First-principles data

## ScAlN2 in Pmc21, interstitial Al, in the growth that favours it most
r2SCAN with HSE06 band edges results
remark: further charges may be stable
formation energy with Fermi level at valence band top (charge +3): -4.32 eV
formation energy with Fermi level at valence band top (charge +2): -1.32 eV
formation energy with Fermi level at valence band top (charge +1): 2.07 eV
formation energy with Fermi level at valence band top (charge 0): 6.25 eV

## AuGeAs in C2, Sn atom occupying an As lattice site, in the growth that favours it most
r2SCAN with HSE06 band edges results
formation energy with Fermi level at valence band top (charge 0): 0.84 eV
formation energy with Fermi level at valence band top (charge -1): 0.85 eV

## chalcopyrite CdGeP₂ in I4̄2d, Al atom occupying a Ge lattice site, in the growth that favours it most
r2SCAN with HSE06 band edges results
formation energy with Fermi level at valence band top (charge 0): 0.91 eV
formation energy with Fermi level at valence band top (charge -1): 0.94 eV

## Sr₃CoC₃N₃ in P6₃/m, H at an interstitial site, in the growth that favours it most
r2SCAN with HSE06 band edges results
remark: further charges may be stable
formation energy with Fermi level at valence band top (charge +1): -0.33 eV
formation energy with Fermi level at valence band top (charge -1): 1.89 eV